Simulation summary

We ran HSE06 on Re on Si's site in alpha-quartz SiO2 (P3221) (charge -1, spin 2, about C2 symmetry) (remark: the ground state is unsure) and found that its spin population summed over all O atoms is 0.78 electrons, its spin population summed over all Re atoms is 3.17 electrons and its spin population summed over all Si atoms is 0.05 electrons.